Computed values

HSE06 on r2SCAN geometries run on amorphous Ga-Zn mixed oxide with a molar Ga-to-Zn ratio of 5:1, O atom (bonded to 3 Ga; 3.08 Å from the defect) at an O vacancy holding one H (charge +1; as H on metal; the missing O was bonded to 3 Ga; nearest metals Ga at 1.8 Å, Ga at 2.0 Å, Ga at 2.0 Å, Zn at 3.2 Å and Ga at 3.4 Å) (remark: such values missed their lab check; a learned potential made the glass; includes a lasting rearrangement of the glass) finished: C_Q(¹⁷O) = 5.58 MHz
rev-vdW-DF2 run on SiCl4 adsorbate on Ru(0001) (remark: this method missed its lab check on binding energies) finished: Gibbs free energy change on adsorption (harmonic) at 200 °C and 10 Pa = 0.59 eV, Gibbs free energy change on adsorption (harmonic) at 300 °C and 10 Pa = 0.82 eV, Gibbs free energy change on adsorption (harmonic) at 400 °C and 10 Pa = 1.05 eV